With r2SCAN on r2SCAN+rVV10 geometries, we obtain for an O atom (bonded to H and C; donating an H bond to O) of intact adsorbed EtCOOH on dried a-SiO₂ slab with a free OH coverage of 1.4 nm⁻² and strained Si exposed at the surface (surface coverage 0.69 nm⁻²) (remark: one small patch, and a learned potential made the glass; the surface is metastable, as it has a lower form; at best metastable, as a reacted form is lower) a ground-state partial charge on O from Bader analysis of -1.20 e, a net Bader charge of the core-ionized oxygen atom, core-hole charge included of -0.69 e and a screening electrons gained by the adsorbate with the core hole (Bader count, which overstates charge transfer) of 0.17.